DFT results

With PBE, we obtain for the Mn-Cu compound MnCu5 [P2/m] an a-axis length of 4.481 Å, a unit cell dimension b of 2.604 Å, a c-axis lattice parameter of 6.347 Å, a ρ_calc of 8.356 g/cc, an avg. NN distance r_NN of 2.574 Å and a conventional unit-cell parameter β of 90.36 degrees.